Simulation summary

NiSi2 (Fm-3m), -0.75% uniaxial strain along [110] by PBE → lowest optical phonon frequency at Γ (imaginary shown as negative) 295.2 cm⁻¹
anti-rutile dititanium nitride, +1.5% uniaxial strain along [100] by MACE-MPA-0 (machine-learned potential) → lowest optical phonon frequency at Γ (imaginary shown as negative) 95.01 cm⁻¹
WC-type molybdenum mononitride (P-6m2), +2% uniaxial strain along [1-100], other dimensions held by r2SCAN → lowest optical phonon frequency at Γ (imaginary shown as negative) 468.3 cm⁻¹
MgCu2HfTe4 (I-4) by PET-MAD-S 1.6 (machine-learned potential) → lowest optical phonon frequency at Γ (imaginary shown as negative) 44.78 cm⁻¹
CrBO3 (chromium(III) borate) (R-3c) by PBEsol → lowest optical phonon frequency at Γ (imaginary shown as negative) 264.5 cm⁻¹
K2LiLuCl6 (R-3m) by WC → lowest optical phonon frequency at Γ (imaginary shown as negative) -52.00 cm⁻¹
α-SnO (P4/nmm), +2.4% uniaxial strain along [001], other dimensions held by LDA → lowest optical phonon frequency at Γ (imaginary shown as negative) 114.4 cm⁻¹
CuPt-ordered GaAlAs2, +1.5% uniaxial strain along [0001] by PET-OMat-S+D3(BJ) (machine-learned potential) → lowest optical phonon frequency at Γ (imaginary shown as negative) 62.12 cm⁻¹